Computed values

pre-reaction complex of the gas-phase ligand exchange Sc(C$_{2}$H$_{5}$)Br$_{2}$ + Zn(C$_{2}$H$_{5}$)$_{2}$ → Sc(C$_{2}$H$_{5}$)$_{2}$Br + Zn(C$_{2}$H$_{5}$)Br, spin-zero state; PBE0-D3(BJ)//ωB97X-D3(BJ) (remark: not checked against measurements); H(298 K) − ΣH(free reactants, 298 K) -129.0 kJ/mol
entrance-channel complex of the gas-phase Mo(C$_{6}$H$_{6}$)(CO)$_{2}$ + HCl → MoH(C$_{6}$H$_{6}$)Cl(CO)$_{2}$ oxidative addition, spin-zero state; r2SCAN-D4//ωB97X-D3(BJ) (remark: not checked against measurements); H(298 K) − ΣH(free reactants, 298 K) -61.3 kJ/mol
reactant complex of the gas-phase abstraction Al(CH3CH(CH3)O)(CH3)2 + F → Al(CH3CH(CH2)O)(CH3)2 + HF, spin multiplicity 2; ωB97M-V//ωB97X-D3(BJ) (remark: not checked against measurements); H(298 K) − ΣH(free reactants, 298 K) -340.6 kJ/mol
product complex of the gas-phase abstraction Si(CH3)3(N(CH3)2) + F → Si(CH3)3(N(CH2)(CH3)) + HF, spin multiplicity 2; ωB97M-V//ωB97X-D3(BJ) (remark: not checked against measurements); H(298 K) − ΣH(free reactants, 298 K) -218.7 kJ/mol
reactant complex of the gas-phase reaction HfCpCl3 + Si(OH)(OSiH3)3 → Hf(OH)Cl3 + Si(OSiH3)3(cyclo[CHCHCHCHCH]), singlet; second reactant: a molecular model of a lone silanol; surface modeled: silica; PBE0-D3(BJ)//ωB97X-D3(BJ) (remark: not checked against measurements); H(298 K) − ΣH(free reactants, 298 K) -58.0 kJ/mol
product complex of the gas-phase ligand exchange Zr(N(CH3)2)4 + AlCl3 → Zr(N(CH3)2)3Cl + Al(N(CH3)2)Cl2, spin-zero state; r2SCAN-D4//ωB97X-D3(BJ) (remark: not checked against measurements); H(298 K) − ΣH(free reactants, 298 K) -261.0 kJ/mol
reactant complex of the gas-phase oxidative addition Rh(Me-amd)(CO)2 + N2H4 → Rh(Me-amd)(NH2)2(CO)2, singlet; Me-amd: N,N'-dimethylacetamidinate; r2SCAN-D4//ωB97X-D3(BJ) (remark: not checked against measurements); H(298 K) − ΣH(free reactants, 298 K) -25.6 kJ/mol
the product complex of the gas-phase ligand exchange WH2Cl3 + AlH3 → WH3Cl2 + AlH2Cl, doublet; PW6B95-D3(BJ)//ωB97X-D3(BJ) (ωB97X-V for some structures) (remark: not checked against measurements; a structure keeps a stray imaginary mode; strong spin-orbit coupling is left out); H(298 K) − ΣH(free reactants, 298 K) -191.7 kJ/mol
pre-reaction complex of the gas-phase protolysis Hf(CH$_{3}$O)$_{3}$F + CH$_{3}$OH → Hf(CH$_{3}$O)$_{4}$ + HF, spin-zero state; PBE0-D3(BJ)//ωB97X-D3(BJ) (remark: not checked against measurements); H(298 K) − ΣH(free reactants, 298 K) -52.5 kJ/mol
the reactant complex of the gas-phase ligand exchange TaH2Cl3 + AlH3 → TaH3Cl2 + AlH2Cl, singlet; r2SCAN-D4//ωB97X-D3(BJ) (remark: not checked against measurements); H(298 K) − ΣH(free reactants, 298 K) -143.8 kJ/mol
intermediate of the gas-phase ligand exchange Mo((CH3)3CN)2(N(CH3)2)2 + BH3 → MoH((CH3)3CN)2(N(CH3)2) + BH2N(CH3)2, spin multiplicity 1, containing both the breaking and the forming bonds; PW6B95-D3(BJ)//ωB97X-D3(BJ) (remark: not checked against measurements); H(298 K) − ΣH(free reactants, 298 K) -168.7 kJ/mol
pre-reaction complex of the gas-phase ligand exchange SnCl$_{2}$ + SiH$_{2}$I$_{2}$ → SnClI + SiH$_{2}$ClI, spin-zero state; r2SCAN-D4//ωB97X-D3(BJ) (remark: not checked against measurements); H(298 K) − ΣH(free reactants, 298 K) -31.0 kJ/mol
the product complex of the gas-phase ligand exchange Ru(CH3)Cp(CO)2 + AlCl3 → RuCpCl(CO)2 + Al(CH3)Cl2, singlet; PBE0-D3(BJ)//ωB97X-D3(BJ) (remark: not checked against measurements); H(298 K) − ΣH(free reactants, 298 K) -69.1 kJ/mol
product complex of the gas-phase protolysis MoHCp(CO)3 + N2H4 → MoH(NH2NH)(CO)3 + CpH, spin-zero state; PW6B95-D3(BJ)//ωB97X-D3(BJ) (remark: not checked against measurements); H(298 K) − ΣH(free reactants, 298 K) 106.8 kJ/mol
the reactant complex of the gas-phase protolysis Nb(CH3O)2Cl3 + CH3OH → Nb(CH3O)3Cl2 + HCl, singlet; PBE0-D3(BJ)//ωB97X-D3(BJ) (remark: not checked against measurements); H(298 K) − ΣH(free reactants, 298 K) -70.2 kJ/mol
reactant complex of the gas-phase abstraction Si(CH3)3(N(CH3)2) + Br → Si(CH3)3(N(CH2)(CH3)) + HBr, spin multiplicity 2; r2SCAN-D4//ωB97X-D3(BJ) (remark: not checked against measurements); H(298 K) − ΣH(free reactants, 298 K) -92.6 kJ/mol
pre-reaction complex of the gas-phase protonolysis AlH(CH$_{3}$)$_{2}$ + HN(CH$_{3}$)$_{2}$ → AlH(N(CH$_{3}$)$_{2}$)(CH$_{3}$) + CH$_{4}$, spin-zero state; PW6B95-D3(BJ)//ωB97X-D3(BJ) (remark: not checked against measurements); H(298 K) − ΣH(free reactants, 298 K) -118.1 kJ/mol
the reactant complex of the gas-phase ligand exchange Ru(CH3)Cp(CO)2 + Al(CH3)3 → Ru(CH3)2(CO)2 + Al(CH3)2Cp, singlet; PW6B95-D3(BJ)//ωB97X-D3(BJ) (remark: not checked against measurements); H(298 K) − ΣH(free reactants, 298 K) -36.4 kJ/mol
pre-reaction complex of the gas-phase protolysis MoOCl$_{2}$F$_{2}$ + HF → MoOClF$_{3}$ + HCl, spin-zero state; PBE0-D3(BJ)//ωB97X-D3(BJ) (remark: not checked against measurements); H(298 K) − ΣH(free reactants, 298 K) -24.1 kJ/mol
post-reaction complex of the abstraction Nb(CH$_{3}$O)$_{5}$ + O → Nb(CH$_{3}$O)$_{4}$(HCHO) + OH in the gas phase, triplet electronic state; PW6B95-D3(BJ)//ωB97X-D3(BJ) (remark: not checked against measurements); H(298 K) − ΣH(free reactants, 298 K) -148.9 kJ/mol
intermediate formed when RhF$_{6}$ undergoes gas-phase ligand exchange with Zn(C$_{2}$H$_{5}$)$_{2}$ to yield Rh(C$_{2}$H$_{5}$)F$_{5}$ and Zn(C$_{2}$H$_{5}$)F, quartet, whose only reacting bonds are the old Zn-C and the new Zn-F; PW6B95-D3(BJ)//ωB97X-D3(BJ) (remark: not checked against measurements); H(298 K) − ΣH(free reactants, 298 K) -383.4 kJ/mol
entrance-channel complex of the gas-phase Ru(CO)$_{3}$ + SiHCl$_{3}$ → RuH(SiCl$_{3}$)(CO)$_{3}$ oxidative addition, spin-zero state; ωB97M-V//ωB97X-D3(BJ) (ωB97X-V for some structures) (remark: not checked against measurements); H(298 K) − ΣH(free reactants, 298 K) -72.2 kJ/mol
gas-phase WO$_{2}$(CH$_{3}$)Cl + Al(CH$_{3}$)$_{3}$ ligand-exchange product complex before dissociation into WO$_{2}$(CH$_{3}$)$_{2}$ and Al(CH$_{3}$)$_{2}$Cl, spin-zero state; ωB97M-V//ωB97X-D3(BJ) (remark: not checked against measurements); H(298 K) − ΣH(free reactants, 298 K) -173.7 kJ/mol
the reactant complex of the gas-phase abstraction Mo((CH3)3CN)2(N(CH3)2)2 + OH → Mo((CH3)3CN)2(CH3NCH2)(N(CH3)2) + H2O, doublet; PW6B95-D3(BJ)//ωB97X-D3(BJ) (remark: not checked against measurements); H(298 K) − ΣH(free reactants, 298 K) -153.9 kJ/mol